rev-vdW-DF2 predicts that the band of the O-H stretch of hydrogen-bonded OH bonded to Si (one mode per cell) at the reacting site after the step O-SiMe3* + AlMe2(OiPr) → O-AlMe(OiPr)* + SiMe4 (earlier: SiMe3(NMe2) binds at O-H and loses NMe2 as HNMe2) on alpha-cristobalite SiO$_2$ (101) surface carrying 4.9 × 10¹⁴ single silanols/cm² (1.6 nm² cell) (remark: not checked against measurements; the product may have lower forms) has an IR band intensity per simulation cell (electric field along the surface normal) of 450 km/mol.

PBEsol gives the band of the bend of OH bonded to two Al (the higher in wavenumber of 2 such; one mode per cell) at the reacting site after the step O-H* + RuCp2 → O-Ru(C5H5)* + CpH on hydroxyl-terminated α-Al$_2$O$_3$(0001) (15.3 μ-OH/nm²) (1.4 nm² cell) (remark: not checked against measurements; the product may have lower forms; less sure, as it couples to atoms that were held; rough, from few k-points) an absolute IR intensity A per cell (E ∥ surface, both directions summed) of 240 km/mol.

r2SCAN+rVV10 gives the band of the twist of CH2 bonded to C and Ga (mixed with the rock of CH3 bonded to C; the lower in wavenumber of 2 such; one mode per cell) at the reacting site after the step O-H* + GaEt3 → O-GaEt2* + C2H6 on hydroxylated monoclinic HfO$_2$($\bar{1}$11) with terminal and bridging OH densities of 2.3 and 2.3 nm⁻² respectively (1.3 nm² cell) (remark: not checked against measurements; the product may have lower forms) an IR band intensity per simulation cell (electric field along the surface normal) of 0.3 km/mol.

r2SCAN+rVV10 predicts that the band of the bend of SiH bonded to three Mo (the higher in wavenumber of 2 such; one mode per cell) at the reacting site before the step Cl* + SiH3* → SiH3Cl (earlier: SiH3Cl dissociates at its bond to Cl) on clean (110) surface of molybdenum (1.1 nm² cell) (remark: not checked against measurements) has an IR band intensity per simulation cell (electric field along the surface normal) of 0.0 km/mol.